Compound  Symmetry  System  Method  Nearest-neighbour Ru–Se distance, charge state +2 [Å]  Nearest-neighbour Ru–Zn distance, charge state +1 [Å]  Nearest-neighbour Ru–Zn distance, charge state 0 [Å]
MgZn7Se8  F-43m, no. 216  ruthenium at an interstitial site, ordered alloy  DD-RSH-CAM  2.66  2.65  2.57